First-principles data

GGA-PBEsol run on Ti3Mo3N4 (P4mm) finished: D(E) averaged from about 0.2 eV below to about 0.2 eV above E_F = 0.560 states/eV per atom
PET-MAD-S 1.6 (machine-learned potential) run on GaRu₃Sc₂ (Cmmm, No. 65) finished: K_0 = 161 GPa
LDA run on B19 IrW (Pmma, No. 51), (001)-plane biaxial strain: +1.6% finished: lowest zone-center optical phonon frequency (negative if imaginary) = 86.74 cm-1
GGA-PBEsol run on Co₂MgP₂ (I4/mmm, No. 139) (remark: without LO-TO splitting) finished: maximum zone-center phonon frequency (no LO-TO splitting) = 525 cm-1